Calculated properties

With r2SCAN, we obtain for CaY2Cu15 (space group P6/mmm, #191) a density of 7.41 g/cm³, an energy above competing phases of 1 meV/atom, a cohesive energy of 3.98 eV/atom and a states at Fermi level of 0.44 per eV per atom.